Simulation summary

Task: estimate the B2GP-PLYP-D3(BJ)//ωB97X-D3(BJ) result for the gas-phase dissociative ionization e⁻ + 4-CF3C6H4NH2 → C6H6N⁺ (SMILES Nc1cc[c]cc1) + CF3 + 2 e⁻ (parent molecule: 4-(trifluoromethyl)aniline) (remark: this method's mean absolute error is over its lab check's limit).
Answer: thermochemical threshold energy at 0 K 12.47 eV

Task: estimate the r2SCAN-D4//ωB97X-D3(BJ) result for the gas-phase dissociative electron attachment e⁻ + SiH3(OtBu) → SiH2(OtBu)⁻ + H (remark: not checked against measurements).
Answer: thermochemical threshold energy at 0 K 2.62 eV

Q: What does PBE0-D3(BJ)//ωB97X-D3(BJ) give for the SbHBr⁺ + Br + 2e⁻ channel in electron ionization of gaseous SbHBr2 (remark: not checked against measurements)?
A: The thermochemical threshold energy at 0 K is 11.11 eV.

Task: estimate the CCSD(T)//ωB97X-D3(BJ) result for the gas-phase dissociative ionization e⁻ + SiMe2(SMe) → SiMe(SMe)⁺ + CH3 + 2 e⁻ (remark: not checked against measurements).
Answer: thermochemical threshold energy at 0 K 10.12 eV

Task: estimate the PBE0-D3(BJ)//ωB97X-D3(BJ) result for the gas-phase dissociative electron attachment e⁻ + HfCl3(acac) → HfCl3⁻ + acac (acac: acetylacetonato) (remark: not checked against measurements).
Answer: thermochemical threshold energy at 0 K 4.27 eV

Task: estimate the B2GP-PLYP-D3(BJ)//ωB97X-D3(BJ) result for the gas-phase ion-pair formation e⁻ + PhSH → Ph⁺ + SH⁻ + e⁻ (parent molecule: benzenethiol) (remark: not checked against measurements).
Answer: thermochemical threshold energy at 0 K 9.69 eV

Task: estimate the PBE0-D3(BJ)//ωB97X-D3(BJ) result for the gas-phase ion-pair formation e⁻ + Bi(OH)3 → Bi(OH)2⁺ + OH⁻ + e⁻ (remark: not checked against measurements).
Answer: thermochemical threshold energy at 0 K 9.22 eV

Task: estimate the CCSD(T)//ωB97X-D3(BJ) result for the gas-phase dissociative electron attachment e⁻ + TiMeCl → TiCl⁻ + CH3 (remark: not checked against measurements).
Answer: thermochemical threshold energy at 0 K 1.55 eV

Task: estimate the B2GP-PLYP-D3(BJ)//ωB97X-D3(BJ) result for the gas-phase dissociative ionization e⁻ + MoO(Me-amd)2 → MoO(Me-amd)⁺ + Me-amd + 2 e⁻ (Me-amd: N,N'-dimethylacetamidinato) (remark: not checked against measurements).
Answer: thermochemical threshold energy at 0 K 11.10 eV

Task: estimate the r2SCAN-D4//ωB97X-D3(BJ) result for the gas-phase dissociative electron attachment e⁻ + WCpH → WCp + H⁻ (remark: not checked against measurements; a ground state's spin is unsure; a structure keeps a stray imaginary mode).
Answer: thermochemical threshold energy at 0 K 2.81 eV

Task: estimate the B2GP-PLYP-D3(BJ)//ωB97X-D3(BJ) result for the gas-phase dissociative ionization e⁻ + GaMe2(SMe) → GaMe(SMe) + CH3⁺ + 2 e⁻ (remark: not checked against measurements).
Answer: thermochemical threshold energy at 0 K 12.89 eV

Q: What does PBE0-D3(BJ)//ωB97X-D3(BJ) give for the gas-phase dissociative electron attachment e⁻ + FeCp(SiH3)(CO)2 → Fe(SiH3)(CO)2⁻ + Cp (remark: not checked against measurements; the double hybrid and the other functionals disagree)?
A: The thermochemical threshold energy at 0 K is 2.05 eV.

Task: estimate the PBE0-D3(BJ)//ωB97X-D3(BJ) result for dissociative electron attachment to gas-phase In(NCO)3 forming NCO⁻ and In(NCO)2 (remark: not checked against measurements).
Answer: thermochemical threshold energy at 0 K 0.02 eV

Task: estimate the CCSD(T)//ωB97X-D3(BJ) result for dissociative electron attachment to gas-phase Se(SiH3)Cl forming SiH3⁻ and SeCl (remark: not checked against measurements).
Answer: thermochemical threshold energy at 0 K 1.61 eV

Task: estimate the CCSD(T)//ωB97X-D3(BJ) result for the gas-phase dissociative ionization e⁻ + CuCl(OH2) → Cu(OH2)⁺ + Cl + 2 e⁻ (remark: not checked against measurements).
Answer: thermochemical threshold energy at 0 K 10.96 eV

Task: estimate the CCSD(T)//ωB97X-D3(BJ) result for the gas-phase dissociative electron attachment e⁻ + iPr-fmd → (CH3)2CHNCHNC(CH3)2⁻ + H (parent molecule: the neutral radical of the N,N'-diisopropylformamidinato ligand) (remark: not checked against measurements).
Answer: thermochemical threshold energy at 0 K 1.54 eV

Q: What does CCSD(T)//ωB97X-D3(BJ) give for the VOF⁺ + F + 2e⁻ channel in electron ionization of gaseous VOF2 (remark: not checked against measurements; some of this molecule's thresholds have a large triples correction)?
A: The thermochemical threshold energy at 0 K is 14.47 eV.

Q: What does CCSD(T)//ωB97X-D3(BJ) give for the electron-attachment-induced cleavage of vapor-phase AsBr3 into neutral AsBr2 and the atomic bromine anion (remark: not checked against measurements)?
A: The thermochemical threshold energy at 0 K is -0.78 eV.

Q: What does ωB97M-V//ωB97X-D3(BJ) give for the ionizing electron–Ni(C2H4)(CO) collision producing Ni(CO) + C2H4⁺ + 2e in the gas phase (remark: not checked against measurements; unsure, as CCSD(T) disagrees)?
A: The thermochemical threshold energy at 0 K is 11.81 eV.

Q: What does B2GP-PLYP-D3(BJ)//ωB97X-D3(BJ) give for the gas-phase dissociative ionization e⁻ + GeH2(NHMe2) → GeH2 + HNMe2⁺ + 2 e⁻ (remark: not checked against measurements)?
A: The thermochemical threshold energy at 0 K is 9.42 eV.

Task: estimate the r2SCAN-D4//ωB97X-D3(BJ) result for the electron-induced loss of a singly charged hydrogen cation from gas-phase WHCl5 leaving neutral WCl5 and 2 free electrons (remark: not checked against measurements).
Answer: thermochemical threshold energy at 0 K 15.05 eV

Q: What does CCSD(T)//ωB97X-D3(BJ) give for the gas-phase ion-pair formation e⁻ + Rh(CO)(CNMe) → Rh(CO)⁺ + CNMe⁻ (as loosely held pieces) + e⁻ (CNMe: methyl isocyanide) (remark: not checked against measurements)?
A: The thermochemical threshold energy at 0 K is 9.87 eV.

Task: estimate the CCSD(T)//ωB97X-D3(BJ) result for the AlCl2(PH3)⁺ + Cl + 2e⁻ channel in electron ionization of gaseous AlCl3(PH3) (remark: not checked against measurements).
Answer: thermochemical threshold energy at 0 K 11.46 eV

Q: What does ωB97M-V//ωB97X-D3(BJ) give for the gas-phase dissociative electron attachment e⁻ + RhF(CO)3 → Rh(CO)3 + F⁻ (remark: not checked against measurements)?
A: The thermochemical threshold energy at 0 K is 0.99 eV.